Computed values

With r²SCAN, we obtain for W$_5$Mo$_2$C$_7$ in Cm, monoclinic (+3.6% axial strain along [001] at fixed cross-section) a near-Fermi-level density of states (DOS, window half-width ≈ 0.4 eV) of 0.165 states/eV per atom, an energy relative to the unstrained structure of 30.18 meV atom⁻¹ and a uniaxial stress σ (positive in tension) of 24.57 GPa.
Calculations on HfTi$_4$Se$_{10}$ in P$\bar{3}$m1, trigonal (-2.4% biaxial strain parallel to (0001)) with optB88-vdW yield a near-Fermi-level density of states (DOS, window half-width ≈ 0.4 eV) of 0.280 states/eV per atom, an energy relative to the unstrained structure of 11.76 meV atom⁻¹ and a ⟨σ$_∥$⟩ (tension positive) of -3.418 GPa.
With PBE, we obtain for WHf$_3$Se$_2$Te$_6$ in P3m1, trigonal a near-Fermi-level density of states (DOS, window half-width ≈ 0.4 eV) of 0.414 states/eV per atom.
Calculations on Lu$_2$Bi$_2$AsCl in P3m1, trigonal with PBE+D3(BJ) yield a near-Fermi-level density of states (DOS, window half-width ≈ 0.4 eV) of 0.645 states/eV per atom.